Computed values

According to PBEsol+SOC, GaLaYZn (No. 216) (on the lattice of LaYGaAl) has a theoretical E<sub>gap</sub> of 0.00 eV.
At the BLYP level, HT-TiPtGe (Pnma) shows a theoretical E<sub>gap</sub> of 0.00 eV.
Experiment gives unstrained CdS (cubic, F-43m) a band gap of 2.41 eV. According to TASK, zinc-blende CdS (No. 216) (+0.8% uniaxial strain along [111]) has a theoretical E<sub>gap</sub> of 2.59 eV.
According to DFT-HSE06, Hg<sub>2</sub>Se<sub>3</sub>TeZn<sub>2</sub> (No. 8) (-2.4% biaxial strain in the (001) plane) has a theoretical E<sub>gap</sub> of 0.70 eV.